Simulation summary

| Compound | Symmetry | Case | Method | Isotropic ¹H HFCC a_iso [MHz] | ¹H anisotropic hyperfine constant b (A∥ = a + 2b) [MHz] | Spin density integrated over the atom's Voronoi cell [electrons] | Atomic s spin population ρ_s (PAW sphere) [electrons] | p-orbital spin population in the atom's PAW sphere [electrons] |
|---|---|---|---|---|---|---|---|---|
| ordered Hf0.5Zr0.5O2 | Pc, monoclinic | (H_i + W_Hf) complex, polar orthorhombic phase, Hf and Zr in alternate (001) planes, charge -2, spin 1/2, about C1 symmetry, nucleus: H with 1 W at 1.71 Å, 1 Zr at 2.16 Å and 1 Hf at 2.21 Å, part of the defect, 1.71 Å from the atom with the most spin | HSE06 | -32.5 | 10.5 | 0.030 | -0.008 | 0.001 |